An O atom (of a hydroxyl; neighbours Zn at 1.99 Å (which has 4 O), Zn at 2.02 Å (4 O), Zn at 2.14 Å (4 O); H at 0.966 Å; 0.97 Å from the defect) at interstitial H (charge -1; as a hydroxyl; nearest metals Zn at 2.5 Å, Zn at 2.5 Å, Zn at 2.5 Å, Ga at 3.2 Å and Ga at 3.2 Å) in amorphous InGaZnO_x (In/Ga/Zn molar ratio 1/2/1) was studied in DFT-r2SCAN (remark: not checked against measurements; a learned potential made the glass; metals trap two of the electrons, and in HSE06 such forms are almost never as stable as charge +1; includes a lasting rearrangement of the glass; without the cell's charged background, about 0.2 eV higher per unit of positive charge; with the core hole its sign may differ), where its initial-state ΔBE(O 1s) vs. the O mean in the defect-free film equals 0.87 eV and its initial-state O 1s core-level shift (CLS) from the same atom's binding energy in the pristine structure equals 1.27 eV.
Within DFT-r2SCAN, an O atom (bonded to 1 In, 1 Ga and 2 Zn; 3.17 Å from the defect) at interstitial H (charge +1; as a hydroxyl; nearest metals Zn at 2.2 Å, Ga at 2.5 Å, In at 2.7 Å, In at 2.7 Å and In at 2.7 Å) in amorphous InGaZnO_x (In/Ga/Zn molar ratio 5/1/3) (remark: not checked against measurements; a learned potential made the glass; the structure isn't a minimum in HSE06; without the cell's charged background, about 0.2 eV higher per unit of positive charge; with the core hole its sign may differ) is found to have an initial-state ΔBE(O 1s) vs. the O mean in the defect-free film of 0.22 eV and an initial-state O 1s core-level shift (CLS) from the same atom's binding energy in the pristine structure of -0.05 eV.
Within DFT-r2SCAN, an O atom (bonded to 2 In and 1 Ga; 3.48 Å from the defect) at an O vacancy holding one H (charge -1; as H on metal; the missing O was bonded to 2 Ga and 1 Zn; nearest metals In at 2.0 Å, In at 2.1 Å, In at 2.4 Å, Ga at 2.8 Å and Ga at 3.5 Å) in amorphous InGaZnO4 (remark: not checked against measurements; a learned potential made the glass; it may ionize in a larger cell; metals trap two of the electrons, and in HSE06 such forms are almost never as stable as charge +1; without the cell's charged background, about 0.2 eV higher per unit of positive charge; with the core hole its sign may differ) is found to have an initial-state ΔBE(O 1s) vs. the O mean in the defect-free film of -0.38 eV and an initial-state O 1s core-level shift (CLS) from the same atom's binding energy in the pristine structure of -0.50 eV.
Within DFT-r2SCAN, an O atom (bonded to 1 In, 1 Ga and 2 Zn; 3.86 Å from the defect) at an O vacancy holding two H (charge +2; as one H on metal and a hydroxyl; the missing O was bonded to 1 In and 3 Zn; nearest metals Zn at 2.0 Å, Zn at 2.0 Å, In at 2.1 Å, Zn at 2.4 Å and Zn at 3.6 Å) in amorphous InGaZnO_x (In/Ga/Zn molar ratio 1/1/2) (remark: not checked against measurements; a learned potential made the glass; without the cell's charged background, about 0.2 eV higher per unit of positive charge; with the core hole its sign may differ) is found to have an initial-state ΔBE(O 1s) vs. the O mean in the defect-free film of -0.03 eV and an initial-state O 1s core-level shift (CLS) from the same atom's binding energy in the pristine structure of 0.09 eV.